DFT results

- di-sec-butylamine adsorbed on α-cristobalite SiO2(101) with 4.9 single silanols per nm², molecular adsorption, coverage 0.61 nm⁻²: RPBE-D3//r²SCAN+rVV10 (remark: the same calculation in r2SCAN+rVV10 missed its lab check) adsorption energy (negative if bound) -1.07 eV